{"formula": "Ru(acac)2(CO)2* → Ru(acac)(CO)2* + acac* step on Ru(0001) with 5.0 O per 100 Å² preadsorbed", "case": "1.59 nm² cell, acac: acetylacetonate", "xc": "harmonic transition-state theory on optB88-vdW//rev-vdW-DF2", "remark": "the same calculation in rev-vdW-DF2 missed its lab check on clean surfaces' barriers; a lower path may have been missed; any barrier to entering the layer is left out; DFT didn't follow the whole path; may be too fast, as any rise to the separated fragments isn't counted", "base-10 logarithm of the reaction probability per incident gas molecule at 300 °C, if not blocked by the layer": 0.0}
{"formula": "conversion of surface-bound CH3CH(CH3)OH to surface-bound CH3CH(CH2)OH and one H adatom on Mo(110) with acac preadsorbed at an areal density of 2.3 nm⁻²", "case": "1.75 nm² cell, acac: acetylacetonate", "xc": "harmonic transition-state theory on optB88-vdW//rev-vdW-DF2", "remark": "the same calculation in rev-vdW-DF2 missed its lab check on clean surfaces' barriers; the layer has a lower arrangement that the search missed; any barrier to entering the layer is left out; may be too fast, as any rise to the separated fragments isn't counted", "base-10 logarithm of the reaction probability per incident gas molecule at 300 °C, if not blocked by the layer": -7.1}